According to r²SCAN, tetragonal SrCdZnSi$_{2}$ (strontium cadmium zinc silicide) (I$\bar{4}$m2, No. 119) has a ρ$_{calc}$ of 5.125 g cm⁻³, an average nearest-neighbor distance ⟨d$_{NN}$⟩ of 2.682 Å, an a-axis length of 4.462 Å, a cell length c of 10.47 Å and an average of the 4 shortest interatomic distances from the Cd site of 2.651 Å.
According to HSE06, cubic intermetallic CoCu (Pm$\bar{3}$m, No. 221) has an E$_{f}$ of 0.2 eV atom⁻¹.
At the PBEsol level, orthorhombic Ba$_{3}$SrHf$_{4}$O$_{12}$ (barium strontium hafnium oxide) (Amm2, No. 38) (+3.6% biaxial strain in the (001) plane, other dimensions held) shows a computed band gap E$_{g}$ of 3.4 eV.
According to SevenNet-0+D3(BJ) (machine-learned potential), trigonal Sn$_{3}$GeS$_{2}$Se$_{6}$ (P3m1, No. 156) (-2.4% uniaxial strain along [1-100]) has an E(ε) − E(0) of 2.954 meV atom⁻¹ and an applied uniaxial stress (σ > 0 for tension) of -1.625 GPa.
At the r²SCAN level, tetragonal intermetallic Ta$_{3}$NbW$_{2}$ (P4/mmm, No. 123) shows a ρ$_{calc}$ of 16.14 g cm⁻³, an average nearest-neighbor distance ⟨d$_{NN}$⟩ of 2.796 Å, an a-axis length of 3.240 Å, a cell length c of 9.838 Å and an average of the 8 shortest interatomic distances from the W site of 2.793 Å.
At the LDA level, trigonal CsKSbH (P3m1, No. 156) shows a lowest zone-center optical phonon frequency (negative if imaginary) of 49.00 cm⁻¹.
According to r²SCAN, ScTiCo4 (F-43m) has a density of states N(E) averaged over approximately E$_{F}$ ± 0.2 eV of 1.052 states/eV per atom, a free-carrier plasma energy averaged over all directions of 3.212 eV and a ρ$_{0λ}$ averaged over transport directions of 10.99 10⁻¹⁶ Ω m².
At the r²SCAN level, orthorhombic intermetallic RuCu$_{3}$ (Cmmm, No. 65) shows a ρ$_{calc}$ of 9.960 g cm⁻³, an average nearest-neighbor distance ⟨d$_{NN}$⟩ of 2.468 Å, an a-axis length of 5.238 Å, a cell length b of 7.525 Å, a cell length c of 2.468 Å and an average of the 12 shortest interatomic distances from the Cu site of 2.583 Å.
According to HSEsol+SOC, orthorhombic intermetallic BaAgZn$_{2}$Ga (Imm2, No. 44) (at 2 GPa) has an average volume per atom of 21 Å3/atom.
At the PBEsol level, orthorhombic Rb$_{2}$Au$_{2}$HfS$_{4}$ (rubidium gold hafnium sulfide) (C222, No. 21) shows an E$_{f}$ of -1.0 eV atom⁻¹.
According to r²SCAN, orthorhombic Cd$_{2}$HgS$_{2}$Te (Imm2, No. 44) has a CBM effective mass of 0.08 m_0.
According to r²SCAN, tetragonal Cu$_{2}$InGaS$_{4}$ (copper indium gallium sulfide) (I$\bar{4}$, No. 82) has an average volume per atom of 20 Å3/atom.
According to r²SCAN, orthorhombic intermetallic MoPt$_{2}$ (Immm, No. 71) (-1.5% uniaxial strain along [100], other dimensions held) has a density of states N(E) averaged over approximately E$_{F}$ ± 0.2 eV of 0.587 states/eV per atom, an average electron speed at the Fermi level of 5.504 10⁵ m/s, an E(ε) − E(0) of 5.485 meV atom⁻¹ and an applied uniaxial stress (σ > 0 for tension) of -8.122 GPa.
At the HISS level, La3FeSb (P4mm) (remark: without LO-TO splitting) shows a maximum zone-center phonon frequency (no LO-TO splitting) of 268 cm⁻¹.
According to PET-MAD-S 1.6 (machine-learned potential), SrPb3Se4 (Cmmm) has an average volume per atom of 30 Å3/atom.
According to PBEsol, hexagonal intermetallic YAgGa (P$\bar{6}$m2, No. 187) has a bulk modulus K of 85 GPa.